Computed values

Compound & Symmetry & Theory & Result \\
\hline
BaAlIO6 & P312 & HSE06 & energy of formation -1.8 eV per atom \\
Hf$_2$TiN(103) surface & No. 71 & r²SCAN & adsorption energy of whole H2O in r2SCAN -0.81 eV \\